| Formula | Space group | Method | Volume per atom [Å3/atom] |
|---|---|---|---|
| Co2FeRuS5 | C2/m | r²SCAN+rVV10 | 15.0 |